compound  symmetry  case  method  result  measured
SiO₂  R32  -  DFT-PBE  unit cell dimension a 8.045 Å; c lattice constant 7.901 Å; ρ_calc 2.028 g cm⁻³; mean nearest-neighbour distance 1.629 Å  SiO2 (phase not stated): density 2.65 g/cm³ (crystalline)
TaMo₃N₄  P3̄m1  -  DFT-PBE  unit cell dimension a 2.873 Å; c lattice constant 11.52 Å; ρ_calc 10.58 g cm⁻³; mean nearest-neighbour distance 2.176 Å  -
Mg₄PdZn  C2/m  +1% uniaxial strain along [010]  DFT-PBE  unit cell dimension a 10.62 Å; cell length b 3.355 Å; c lattice constant 6.650 Å; ρ_calc 3.975 g cm⁻³; mean nearest-neighbour distance 2.774 Å; shortest Pd nearest-neighbour distance 2.758 Å  -
SnWS₄  Imma  +1% biaxial strain in the (001) plane  DFT-PBE  unit cell dimension a 6.844 Å; cell length b 7.855 Å; c lattice constant 10.77 Å; ρ_calc 4.942 g cm⁻³; mean nearest-neighbour distance 2.447 Å; shortest S nearest-neighbour distance 2.376 Å  -